gaseous Zr(NH2)2⁻, doublet, anion of: diamidozirconium / ωB97X-D3(BJ) / Zr-N distance (center to ligand): 2.070 Å / N-Zr-N angle: 136 degrees
the gas-phase dissociative ionization e⁻ + Mo(CO)4(PF3) → Mo(CO)4 + PF3⁺ + 2 e⁻ / ωB97M-V//ωB97X-D3(BJ) (remark: not checked against measurements) / thermochemical threshold energy at 0 K: 12.88 eV